Compound; Space group; System; Method; Remark; net spin moment [μB/atom]
HfVPtS6; P3m1, No. 156; with the lattice vectors of HfNbPtS6; DFT-r2SCAN; -; 0.11
Hf2VS3Se3; P3m1, No. 156; -; r2SCAN+rVV10; -; 0.12
FePt2Ni; P4/mmm, No. 123; biaxially strained by +1% in the (001) plane; r2SCAN+SOC; -; 1.28
SrPdMnSiGe; C2; -; optB86b-vdW; -; 0.57
CoNiAgIr; Pmm2, No. 25; +1% axial strain in the [010] direction; DFT-HSE06; -; 1.06
MnHgCl2; C2/m; +2.4% biaxial strain in the (010) plane, other dimensions held; TASK; -; 0.00
CuAgCoBr4; I-4, No. 82; +3% axial strain in the [110] direction; LDA+U; -; 0.43
VO3; R-3m, No. 166; -; vdW-DF; -; 0.00
Sr2MnO3; Immm, No. 71; -; DFT-HSE06; -; 0.57
Sr2Au2CoO2S2; I4/mmm, No. 139; -; vdW-DF; -; 0.26
SrPbFeNbO6; F-43m, No. 216; -; PBEsol+U; not the ground state; 0.50
TiPdIn; Cmcm; -; DFT-HSE06; -; 0.27
FePtNi2B2; Fmm2, No. 42; -; DFT-r2SCAN; -; 0.45
InFeCl6; P-1, No. 2; -; DFT-r2SCAN; -; 0.00
CrMoCo8; P4/m, No. 83; -; BEEF-vdW; doubtful; 0.85
MgCdMn4Te6; P3m1; on the lattice of MgCdZn4Te6; HSEsol; -; 1.67
HfV2S4Se2; P-3m1; -; HISS; -; 0.26
HfRh2Fe; P4/mmm; -; DFT-PBEsol; not the ground state; 0.84
Y3Fe2Zn; P4/mmm, No. 123; -; DFT-PBEsol; doubtful: it relaxed to a cell whose proportions differ from the given one's by over 8%; 0.41
CrGa2Se4; P-3m1, No. 164; with the lattice vectors of CrGa2S4; LDA+U; -; 0.54
Ni2AlSi; Fm-3m, No. 225; with the lattice vectors of Ru2AlSi; DFT-r2SCAN; -; 0.00
Cs2PuBr5Cl; Cm, No. 8; -; DFT-PBEsol; -; 0.44
SrMn2P2; P-3m1, No. 164; -; DFT-r2SCAN; doubtful: it relaxed to a cell whose proportions differ from the given one's by over 8%; 1.96
Ba2MnTeO6; Fm-3m, No. 225; -; vdW-DF2; not the ground state; 0.49